DFT results

2H-MoS2 (space group P63/mmc), N on S's site next to P on S's site, 2H polytype, at the measured lattice, charge 0, C3v symmetry, atom: the defect's P, with 1 N and 3 Mo as neighbours by r2SCAN meta-GGA (remark: the structure may be metastable in r2SCAN) → on-site force constant (stiffest axis, with all other atoms held) 12.5 eV/Å², on-site force constant (middle axis, with all other atoms held) 12.5 eV/Å², on-site force constant (softest axis, with all other atoms held) 11.6 eV/Å²
magnesia, defect pair of gallium at the magnesium position and nitrogen at the oxygen position, charge 0, C4v symmetry, atom: the defect's N, with 1 Ga and 5 Mg as neighbours by r2SCAN meta-GGA → on-site force constant (stiffest axis, with all other atoms held) 22.5 eV/Å², on-site force constant (middle axis, with all other atoms held) 17.5 eV/Å², on-site force constant (softest axis, with all other atoms held) 17.4 eV/Å²